DFT results

Formula, Symmetry, Theory, V/N [Å3/atom]
Ru2HoGe2, I4/mmm, PBE, 17.8
ScRbCl3, P6_3/mmc, HSEsol, 26.8
Li4TiTcO6, C2, r2SCAN, 9.0
Y2O2(CN2) (yttrium oxide carbodiimide), P-3m1, r²SCAN+rVV10, 13.8